* PbPtS4 (space group P-3m1): optB88-vdW formation enthalpy -0.33 eV/atom
* SnMoS2Se2 (space group P2/m): PET-MAD-S 1.6 (machine-learned potential) (remark: doubtful: it includes the strain energy of another functional's geometry) formation enthalpy -0.45 eV/atom
* SnCdO2 (space group P4mm): r2SCAN+rVV10 formation enthalpy -1.16 eV/atom
* CoNi2Cu (space group R3m): WC (remark: doubtful: it includes the strain energy of another functional's geometry) formation enthalpy 0.04 eV/atom